Formula & System & Functional & Remark & Result \\
\hline
a regular Si-Si bond with added F near the interface of SiO2 on Si(001) & 0.2 Å into the amorphous SiO2 from interface 2 & HSE06 & one site in one model; the passivant doesn't stay bonded at the defect; this method missed its lab check & isotropic 29Si hyperfine splitting constant of the atom bearing the most spin density, in the 0 charge state -178.8 MHz \\
near-interface Ge vacancy in a pseudomorphic Si$_{0.5}$Ge$_{0.5}$/Si(001) heterostructure & d$_{int}$ = 4.9 Å in Si$_{0.5}$Ge$_{0.5}$ (interface #1), 1NN shell: 2 Ge, 2 Si & HSE06 & one site in one model; this method missed its lab check & isotropic 29Si hyperfine splitting constant of the atom bearing the most spin density, in the -1 charge state -405.7 MHz \\
O vacancy near the nitrided SiO$_2$/4H-SiC interface (polar faces) & in amorphous SiO$_2$, 2.3 Å from interface 2 (nitrided SiO$_2$ on C-face 4H-SiC(000$\bar{1}$)), site bonded to 2 Si & HSE06 & one site in one model; this method missed its lab check & isotropic 29Si hyperfine splitting constant of the atom bearing the most spin density, in the +1 charge state -887.1 MHz \\
interstitial H near the interfaces of the Hf$_{0.5}$Zr$_{0.5}$O$_2$/SiO$_2$ stack on Si(001) & 0.3 Å into the amorphous SiO2 from interface 4, the lower (001) face of Si against SiO2, bonded to 1 O at charge +1, bonded to 1 Si at charge -1 & HSE06 & one site in one model; this method missed its lab check & isotropic 29Si hyperfine splitting constant of the atom bearing the most spin density, in the 0 charge state -134.1 MHz \\
•Si≡Si_3 centre near the interface of Si(001)/SiO$_2$/HfO$_2$ & 0.7 Å into the silicon from its lower (001) interface with SiO$_2$ (interface 4) & HSE06 & one site in one model; this method missed its lab check & isotropic 29Si hyperfine splitting constant of the atom bearing the most spin density, in the 0 charge state -261.4 MHz \\
N dangling bond (backed by two Si) with added H near the interface of SiO2 on Si3N4 (model 2) & at a depth of 1.2 Å in amorphous Si$_3$N$_4$ from interface 2 & HSE06 & one site in one model; this method missed its lab check & isotropic 29Si hyperfine splitting constant of the atom bearing the most spin density, in the +1 charge state -1154.1 MHz \\
V_O near the SiO$_2$/GaN interface on the polar faces of GaN & GaN(0001)/a-SiO$_2$, Ga face, interface 1, 0.7 Å into a-SiO$_2$, site coordinated by 2 Ga + 1 Si & HSE06 & one site in one model; this method missed its lab check & isotropic 29Si hyperfine splitting constant of the atom bearing the most spin density, in the +1 charge state -179.1 MHz \\